DFT results

Compound  Symmetry  Method  Result
BaH₇K₅  No. 63  DFT-r2SCAN  EFG tensor eigenvalue V_zz for Ba -8.43 ×10²¹ V/m²; asymmetry parameter of the electric field gradient at Ba 0.23; magnitude of the Ba quadrupole coupling constant 48.1 MHz; highest NQR transition frequency for Ba 24.3 MHz
MnRb₂S₄V  No. 70  r2SCAN+rVV10  EFG tensor eigenvalue V_zz for S 0.87 ×10²¹ V/m²; asymmetry parameter of the electric field gradient at S 0.14; magnitude of the S quadrupole coupling constant 1.46 MHz; highest NQR transition frequency for S 0.732 MHz
Ba₂BiSe₆U  No. 14  r2SCAN+rVV10  EFG tensor eigenvalue V_zz for Ba -4.50 ×10²¹ V/m²; asymmetry parameter of the electric field gradient at Ba 0.25; magnitude of the Ba quadrupole coupling constant 25.7 MHz; highest NQR transition frequency for Ba 13.0 MHz; EFG tensor eigenvalue V_zz for Bi 4.98 ×10²¹ V/m²; asymmetry parameter of the electric field gradient at Bi 0.63
Co₂Ge₂La  No. 139  DFT-r2SCAN  EFG tensor eigenvalue V_zz for La -5.18 ×10²¹ V/m²; asymmetry parameter of the electric field gradient at La 0.15; magnitude of the La quadrupole coupling constant 25.8 MHz; highest NQR transition frequency for La 5.52 MHz; EFG tensor eigenvalue V_zz for Co -3.20 ×10²¹ V/m²; asymmetry parameter of the electric field gradient at Co 0.67
BiLa₆Zn₅  No. 65  DFT-r2SCAN  EFG tensor eigenvalue V_zz for Bi -13.3 ×10²¹ V/m²; asymmetry parameter of the electric field gradient at Bi 0.44; magnitude of the Bi quadrupole coupling constant 135 MHz; highest NQR transition frequency for Bi 22.2 MHz
Pt2RhGe  P4/mmm  DFT-r2SCAN  EFG tensor eigenvalue V_zz for Rh -6.73 ×10²¹ V/m²; asymmetry parameter of the electric field gradient at Rh 0.00; EFG tensor eigenvalue V_zz for Ge 2.97 ×10²¹ V/m²; asymmetry parameter of the electric field gradient at Ge 0.00; magnitude of the Ge quadrupole coupling constant 14.1 MHz; highest NQR transition frequency for Ge 2.35 MHz
Co₄LiSb₄V₃  No. 121  DFT-r2SCAN  EFG tensor eigenvalue V_zz for Li 0.026 ×10²¹ V/m²; asymmetry parameter of the electric field gradient at Li 0.00; magnitude of the Li quadrupole coupling constant 0.025 MHz; highest NQR transition frequency for Li 0.013 MHz; EFG tensor eigenvalue V_zz for Co -3.71 ×10²¹ V/m²; asymmetry parameter of the electric field gradient at Co 0.21
AuCs₅I₄  No. 87  r2SCAN+rVV10  EFG tensor eigenvalue V_zz for I 0.90 ×10²¹ V/m²; asymmetry parameter of the electric field gradient at I 0.36; magnitude of the I quadrupole coupling constant 14.9 MHz; highest NQR transition frequency for I 4.36 MHz
SSeTl  No. 5  r2SCAN+rVV10  EFG tensor eigenvalue V_zz for Tl 6.39 ×10²¹ V/m²; asymmetry parameter of the electric field gradient at Tl 0.90; EFG tensor eigenvalue V_zz for Se 60.3 ×10²¹ V/m²; asymmetry parameter of the electric field gradient at Se 0.10; EFG tensor eigenvalue V_zz for S -21.5 ×10²¹ V/m²; asymmetry parameter of the electric field gradient at S 0.74
AlCu₄GaScTi  No. 123  DFT-r2SCAN  EFG tensor eigenvalue V_zz for Sc -0.55 ×10²¹ V/m²; asymmetry parameter of the electric field gradient at Sc 0.00; magnitude of the Sc quadrupole coupling constant 2.93 MHz; highest NQR transition frequency for Sc 0.627 MHz; EFG tensor eigenvalue V_zz for Ti 1.10 ×10²¹ V/m²; asymmetry parameter of the electric field gradient at Ti 0.00
KNiPu2S4  Cmcm  DFT-r2SCAN  EFG tensor eigenvalue V_zz for K -0.64 ×10²¹ V/m²; asymmetry parameter of the electric field gradient at K 0.12; magnitude of the K quadrupole coupling constant 0.938 MHz; highest NQR transition frequency for K 0.470 MHz; EFG tensor eigenvalue V_zz for Ni -5.09 ×10²¹ V/m²; asymmetry parameter of the electric field gradient at Ni 0.85
Sc2WFe3  P63/mmc  DFT-r2SCAN  EFG tensor eigenvalue V_zz for Fe -4.04 ×10²¹ V/m²; asymmetry parameter of the electric field gradient at Fe 0.02